- Ag2Cu2Al (space group P3m1): HISS DOS within ~0.4 eV of EF 0.214 states/eV per atom
- Ti3Ta2Al2C3 (space group R3m), neutral titanium vacancy defect (site 2 of 3), 40 atoms/cell: r2SCAN+SOC DOS within ~0.4 eV of EF 0.333 states/eV per atom
- YPd2Sn (space group P63/mmc): optB88-vdW DOS within ~0.4 eV of EF 0.514 states/eV per atom
- ζ′-Au5Sn, platinum at the tin position, Pt doping level: 12.5%: DFT-r2SCAN (remark: doubtful) DOS within ~0.4 eV of EF 0.305 states/eV per atom
- RuNi4Al5 (space group P4/m): AM05 DOS within ~0.4 eV of EF 0.452 states/eV per atom
- Zr2V3W (space group R-3m), neutral vanadium-on-tungsten antisite defect, 24 atoms/cell: r2SCAN+SOC DOS within ~0.4 eV of EF 1.519 states/eV per atom
- Ag3Al (space group C2/c), neutral Ag vacancy (next to 9 Ag and 3 Al), 32-atom cell: DFT-PBEsol DOS within ~0.4 eV of EF 0.297 states/eV per atom
- Sr3Au4Al2 (space group C2/m), Cu substituting for Au (3-fold site), 1 in 12: DFT-PBEsol DOS within ~0.4 eV of EF 0.556 states/eV per atom
- Cu2ZnO4 (space group R3m), Ga substituting for Zn (6-fold site), 1 in 4: DFT (LDA) DOS within ~0.4 eV of EF 0.762 states/eV per atom
- TiNb10 (space group C2/m): DFT-HSE06 DOS within ~0.4 eV of EF 1.207 states/eV per atom
- Sr2Mg2SiGe (space group P4mm), neutral nitrogen interstitial, 24 atoms/cell: vdW-DF3-opt1 DOS within ~0.4 eV of EF 0.265 states/eV per atom
- Rh7Ga (space group Fm-3m), tin at the gallium position, on 1 of 4 sublattice sites: rev-vdW-DF2 DOS within ~0.4 eV of EF 1.074 states/eV per atom
- xifengite (Fe5Si3): DFT (LDA) DOS within ~0.4 eV of EF 0.956 states/eV per atom, degree of spin polarisation around EF -40.80 %, largest atomic spin magnetic moment 1.776 μ_B; vs measured: ordered moment = 1.05 μB (Mn5Si3 type, for Fe, one of two inequivalent Fe sites)
- Sr3Cu2Ga7 (space group C2/m): DFT-HSE06 DOS within ~0.4 eV of EF 0.323 states/eV per atom
- Fe3O4 (space group I41/amd), iridium at the iron position (6-fold site), on 1 of 12 sublattice sites: DFT-r2SCAN DOS within ~0.4 eV of EF 0.451 states/eV per atom, degree of spin polarisation around EF -98.75 %, net spin magnetization integrated over the cell 51 μ_B, largest atomic spin magnetic moment 3.936 μ_B
- Mg3Zn8Ga (space group Cm), neutral boron interstitial, 36 atoms/cell: DFT-HSE06 DOS within ~0.4 eV of EF 0.237 states/eV per atom
- Ni3Au5 (space group Cmmm), Pd substituting for Au (site 1 of 3), 1 in 20: DFT-r2SCAN DOS within ~0.4 eV of EF 0.918 states/eV per atom, degree of spin polarisation around EF -64.11 %, net spin magnetization integrated over the cell 7.028 μ_B, largest atomic spin magnetic moment 0.766 μ_B
- TiWP2 (space group P-3m1), zirconium at the tungsten position, on 1 of 9 sublattice sites: DFT-r2SCAN DOS within ~0.4 eV of EF 0.491 states/eV per atom
- Sc3Te4 (space group Cmmm), neutral scandium vacancy defect (site 2 of 2), 28 atoms/cell: HISS DOS within ~0.4 eV of EF 0.156 states/eV per atom
- MgSc2Au4In (space group R-3m): rev-vdW-DF2 DOS within ~0.4 eV of EF 0.475 states/eV per atom
- RuCuCo2Al4 (space group I4/mmm), neutral ruthenium vacancy defect, 32 atoms/cell: DFT-PBEsol DOS within ~0.4 eV of EF 0.419 states/eV per atom
- PdPt9Al6 (space group Cm), close dopant pair: DFT-HSE06 DOS within ~0.4 eV of EF 0.234 states/eV per atom
- ScZrZn2 (space group Fm-3m): r2SCAN+SOC DOS within ~0.4 eV of EF 0.766 states/eV per atom
- NbSe2 (space group P63/mmc), ruthenium at the niobium position (site 2 of 2), on 1 of 16 sublattice sites: HISS DOS within ~0.4 eV of EF 0.407 states/eV per atom